Calculated properties

| formula | space group | system | method | remark | electron affinity [eV] |
|---|---|---|---|---|---|
| Cs2UO4 (cesium uranium oxide) | I4/mmm | (100)-oriented surface, 10.9 Å film | HSE06 | - | 1.25 |
| Br4Cl2ReTl2 | C2/m | (001)-oriented surface, 11.8 Å film | r2SCAN+rVV10 | not the ground state | 4.69 |
| Hf4ZrS4Se6 | Cm | sheet, 1 layer | r2SCAN+D3(BJ) | - | 5.06 |
| Ca4GeS5 | - | (100) surface slab, about 9 Å thick (on the ordered crystal's own axes), with Zn for the outermost Ca | TM | - | 3.19 |
| AsRhTe | P213 | (001)-oriented surface, 12.3 Å film | LDA | - | 4.92 |
| alpha-O2Pb | Pbcn | (010)-oriented surface, 11.9 Å film | HSE06 | - | 7.26 |
| GePtS | Pca21 | (100)-oriented surface, 11.7 Å film | PBEsol | - | 4.90 |
| AsIn3SSe2 | Pmn21 | (100)-oriented surface, 10.3 Å film | r2SCAN | - | 4.33 |
| AcFI2 | - | Br_I defect in a sheet, 1 in 18 | HISS | - | 2.93 |
| CdZn2Se3 (cadmium zinc selenide) | Cc | (010)-oriented surface, 12.3 Å film | HSE06 | - | 3.83 |
| perovskite GdO3V | - | (100)-oriented surface, 11.2 Å film | HSE06 | not the ground state; doubtful | 2.30 |
| ordered ZnS0.25Se0.5Te0.25 | R3m | (11-20)-oriented surface, 4.0 Å film | vdW-DF3-opt2 | - | 3.58 |